Calculated properties

With DFT (r2SCAN), we obtain for monoclinic Au1 Pd3 Zn6 [P21/m, no. 11] a calculated band gap with spin-orbit coupling of 0.00 eV.
Calculations on tetragonal Ba1 Ru1 Sn3 [I4mm, no. 107] with DFT (r2SCAN) yield a calculated band gap with spin-orbit coupling of 0.00 eV.
Calculations on tetragonal Ca1 Pd4 Sb3 Sr2 [P-4m2, no. 115] with DFT (r2SCAN) yield a calculated band gap with spin-orbit coupling of 0.00 eV.
With DFT (r2SCAN), we obtain for hexagonal Ga1 Sb2 Zr6 [P-62m, no. 189] a calculated band gap with spin-orbit coupling of 0.00 eV.
With DFT (r2SCAN), we obtain for DyHg [Pm-3m] (remark: 4f levels left out) a calculated band gap with spin-orbit coupling of 0.00 eV.
Calculations on cubic Na1 O4 Pt3 [Pm-3n, no. 223] with hybrid DFT (HSE06) yield a calculated band gap with spin-orbit coupling of 0.00 eV.
Calculations on orthorhombic ordered Ta0.8125Nb0.1875 [Amm2, no. 38] with DFT (r2SCAN) yield a calculated band gap with spin-orbit coupling of 0.00 eV.
With hybrid DFT (HSE06), we obtain for BiPdSnO6 [P-31c] a calculated band gap with spin-orbit coupling of 0.00 eV.